Formula & Symmetry & System & Method & Remark & Result & experimental value \\
\hline
Sr3Nb2O8 & R-3m & - & HSE06 & - & calculated band gap 5.82 eV & - \\
(111) face-centered cubic Y surface & - & - & r2SCAN & - & vacuum work function 3.32 eV & Y (P63/mmc): work function = 3.07 eV (thermionic) \\
9R Li & R$\bar{3}$m & - & rev-vdW-DF2 & - & formation energy 0.00 eV atom⁻¹ & - \\
zinc-blende SeZn & - & - & HSE06 & - & calculated direct gap E$_g$^dir 2.42 eV & band gap = 2.69 eV (bulk, UV-Vis absorption) \\
manganese palladium sulfide (Mn$_5$PdS$_8$) & C2/m & - & r2SCANh & - & calculated band gap 0.00 eV & - \\
S$_5$Sc$_6$Si & C2/m & - & r2SCAN & - & crystal density 3.48 g/cm^3; signed distance to the hull of all other phases (positive above) 3 meV/atom; E$_{coh}$ per atom 5.55 eV atom⁻¹; electronic density of states at the Fermi level N(E$_F$) 0.42 per eV per atom & - \\
potassium terbium telluride (KTbTe$_4$) & P4/nbm & - & r2SCAN & - & crystal density 5.68 g/cm^3; signed distance to the hull of all other phases (positive above) 5 meV/atom & - \\
Nb$_5$Rh intermetallic & Cmmm & - & r2SCAN & - & mean interband contribution to Im ε between 800 and 2500 nm 67.4; mean absorption cross section per unit volume of a small sphere in water at wavelengths from 700 to 1350 nm 2.6 μm² per μm³; mean absorption cross section per unit volume of a small sphere in water at wavelengths from 400 to 700 nm 12.1 μm² per μm³ & - \\
CaH$_2$O$_7$P$_2$ & C2/c & - & HSE06 & - & calculated band gap 7.76 eV & - \\
Ca3MgH2 & Cmcm & - & phonons alone in r2SCAN, at 300 K & - & electron λ$_{mfp}$ (300 K, r2SCAN) 9.3 nm & - \\
AuAsS & P21 & - & r2SCAN+rVV10 & - & magnetic moment 0.00 μB per atom & - \\
scandium cobalt germanide (ScCo$_6$Ge$_6$) & P6/mmm & (11$\bar{2}$0) surface plane & r2SCAN & - & vacuum work function 4.22 eV & - \\
Sr2TaVO6 & I4/m & - & Boltzmann equation in the hybrid HSE06 & without scattering by spins & highest-to-lowest directional ratio of lattice thermal conductivity κ$_l$ at 300 K obtained by solving the BTE with HSE06 1.23; HSE06 Boltzmann-transport lattice thermal conductivity κ$_l$ along the poorest-conducting direction at 300 K 4.31 W/mK; orientation-averaged phonon thermal conductivity at 300 K calculated with the HSE06 hybrid functional 4.64 W/mK & - \\
Sr2Ta2O7 & Cmcm & - & r2SCAN & - & formation energy -3.33 eV atom⁻¹ & - \\
MgZnSeS & P3m1 & - & derived from AMSET without the carriers' screening of phonons (r2SCAN's bands fitted to HSE06's, with spin-orbit coupling), and from the phonons' Boltzmann equation (r2SCAN+rVV10) & - & maximum p-type thermoelectric figure of merit at 900 K (κ$_L$ scaled from 300 K) 0.127 & - \\
CrErO$_6$Te & P$\bar{3}$1c & temperature: 300, mass of: Er, mass: 45.0 & Boltzmann equation in r2SCAN+U, with Er's mass set to 45 & without scattering by spins & b-axis lattice thermal conductivity κ$_l$ at T = 300 K from Boltzmann transport theory in r2SCAN+U, with one element assigned a different mass 16.07 W/mK; κ$_{ph}$ ∥ c (300 K, phonon BTE, r2SCAN+U, mass of one atomic species changed) 10.34 W/mK & - \\
BaCu intermetallic & P6$_3$/mmc & - & r2SCAN+rVV10 & - & incompressibility 18 GPa & - \\
wurtz-stannite CdCu$_2$S$_4$Si & - & - & r2SCAN's bands fitted to HSE06's (with spin-orbit coupling) & - & HSE06 band gap of the underlying bands, including spin–orbit coupling 2.34 eV & - \\
Sc4GeTe3 & Cmmm & - & r2SCAN, for the best-conducting or the mean polarisation & above a zero of ε1 at 1.04 eV that is too damped to count & energy ħω_pl of the lowest plasma resonance (highest-conductivity or mean polarisation) 16.80 eV & - \\
aluminum tin oxide (Al$_2$Sn$_4$O$_{11}$) & P$\bar{1}$ & - & a fit to the RPA's screening (on r2SCAN's bands) & - & range-separation parameter of the model dielectric function 1.39 Å⁻¹ & - \\
CH$_2$ON$_4$ & P4$_1$2$_1$2 & - & HSE06 & - & calculated direct gap E$_g$^dir 5.94 eV & - \\
GeLi$_2$MgO$_4$ & Pc & - & r2SCAN & - & formation energy -2.36 eV atom⁻¹ & - \\
Ag$_3$PSe$_4$ & I$\bar{4}$2m & - & r2SCAN+rVV10 & - & volume 24.7 Å³ per atom & - \\
potassium copper tantalum selenide (K$_2$CuTaSe$_4$) & Fddd & - & r2SCAN & - & crystal density 4.48 g/cm^3; signed distance to the hull of all other phases (positive above) -9 meV/atom; E$_{coh}$ per atom 4.07 eV atom⁻¹ & - \\
MgSeTeZn & R3m & - & HSE06+D3 & - & volume 26.5 Å³ per atom & - \\
B$_6$O & R$\bar{3}$m & - & Boltzmann equation in the hybrid HSE06 & - & relative coherence contribution to the lattice thermal conductivity at 300 K (BTE, HSE06) 0.21 %; highest-to-lowest directional ratio of lattice thermal conductivity κ$_l$ at 300 K obtained by solving the BTE with HSE06 1.36; HSE06 Boltzmann-transport lattice thermal conductivity κ$_l$ along the poorest-conducting direction at 300 K 217.86 W/mK; average phonon broadening relative to mode frequency at 300 K from the BTE with the HSE06 hybrid functional 0.11 %; mean phonon thermal conductivity at 300 K from Boltzmann transport with the HSE06 hybrid functional 270.13 W/mK; HSE06 mean lattice thermal conductivity κ$_{lat}$ at 300 K including boundary scattering in 20 nm grains 19.41 W/mK & - \\
Ca$_3$AuSn$_3$ intermetallic & C2/m & - & r2SCAN & - & formation energy -0.77 eV atom⁻¹ & - \\
Ca$_4$STe$_3$ & R3m & - & r2SCAN & - & volume 40.6 Å³ per atom & - \\
Pd8Ge2Si & C2/m & - & r2SCAN & - & crystal density 10.40 g/cm^3; signed distance to the hull of all other phases (positive above) 27 meV/atom; E$_{coh}$ per atom 4.61 eV atom⁻¹; electronic density of states at the Fermi level N(E$_F$) 0.33 per eV per atom & - \\
La$_5$Pt$_2$Al$_3$ intermetallic & Cmcm & - & r2SCAN & - & ρ(300 K) 211.5 μΩ cm & - \\
(111) MnP-type GePd surface & Pnma & - & r2SCAN & - & vacuum work function 4.66 eV & - \\
cesium titanium sulfide (Cs$_6$TiS$_4$) & P6$_3$mc & - & r2SCAN+rVV10 & - & magnetic moment 0.00 μB per atom & - \\